Computed values

Br4 Ru1 Sc3 in I4/m by r²SCAN+rVV10 → formation energy from the elements -1.45 eV atom⁻¹
Pd2 Sb1 Sc1 in Fm-3m by DFT (r2SCAN) → formation energy from the elements -0.85 eV atom⁻¹
Ge1 Ru3 in P63/mmc by DFT (r2SCAN) → formation energy from the elements 0.11 eV atom⁻¹
Ag1 S1 Sb1 Se1 in Pnma by r²SCAN+D4 → formation energy from the elements -0.24 eV atom⁻¹
Cd10 Gd1 Na1 O8 S4 in P1 by DFT (r2SCAN) → formation energy from the elements -1.25 eV atom⁻¹
K1 Pt1 Sr2 Y1 Zn3 in P-6m2 by r²SCAN+rVV10 → formation energy from the elements -0.44 eV atom⁻¹
As1 Ba2 Ga1 O3 Zn1 in P4/nmm by HSE06+D3 → formation energy from the elements -2.04 eV atom⁻¹
Au1 Ca5 Cu4 N5 in P42/m by DFT (r2SCAN) → formation energy from the elements -0.64 eV atom⁻¹
O4 Pb1 Ti1 in Pca21 by r²SCAN+rVV10 → formation energy from the elements -2.20 eV atom⁻¹
Ga1 Rh1 Zn2 in Cmme by r²SCAN+rVV10 → formation energy from the elements -0.43 eV atom⁻¹
Ag1 Cd1 Mg1 Se4 Tl1 in Pc by DFT (r2SCAN) → formation energy from the elements -0.67 eV atom⁻¹
CrC7O5NHF2 in P-1 by r²SCAN+rVV10 → formation energy from the elements -0.71 eV atom⁻¹
Ag2NiAlO4 in P2/m by DFT (r2SCAN) → formation energy from the elements -1.49 eV atom⁻¹
BaSnO3 in R-3 by DFT (r2SCAN) → formation energy from the elements -2.35 eV atom⁻¹
rutile titania in P42/mnm by DFT (PBEsol) → formation energy from the elements -3.11 eV atom⁻¹ [observed: formation enthalpy -945 kJ/mol (rutile, 298 K)]
TlSrCl3 in Pnma by r²SCAN+rVV10 → formation energy from the elements -2.20 eV atom⁻¹
Cs2NiTe2S in P1 by r²SCAN+rVV10 → formation energy from the elements -0.83 eV atom⁻¹
NaCu3Zr2O6 in P63/mcm by DFT (r2SCAN) → formation energy from the elements -2.26 eV atom⁻¹
C1 Mo1 N2 Nb2 in Amm2 by DFT (PBEsol) → formation energy from the elements -0.93 eV atom⁻¹
Ir1 Li1 Mn1 Sb1 in F-43m by DFT (r2SCAN) → formation energy from the elements -0.45 eV atom⁻¹
Co1 Ni3 in I4/mmm by DFT (r2SCAN) → formation energy from the elements 0.01 eV atom⁻¹
Mn2 O6 Sn1 in Pnma by r²SCAN+U → formation energy from the elements -1.80 eV atom⁻¹
Ba8 O9 in P4/mbm by DFT (r2SCAN) → formation energy from the elements -2.62 eV atom⁻¹
RbLa3Hf4Sb2Te2O24 in P1 by DFT (r2SCAN) → formation energy from the elements -2.72 eV atom⁻¹